DFT results

Ba3Sn2 (space group P43212), uniaxial [001] strain of -1.5%
functional: DFT-r2SCAN
⟨ε_⊥⟩: 0.424 %